{"formula": "ordered Sn0.5Ge0.5Se2", "sg": "#1", "xc": "DFT-HSE06", "remark": "doubtful: it includes the strain energy of another functional's geometry", "GeSe2–SnSe2 mixing energy (Fdd2 endmembers as reference) [meV/atom]": 5.812}
{"formula": "Sn5GeSe12", "sg": "#5", "xc": "DFT-r2SCAN", "remark": "doubtful: it includes the strain energy of another functional's geometry", "GeSe2–SnSe2 mixing energy (Fdd2 endmembers as reference) [meV/atom]": 2.612}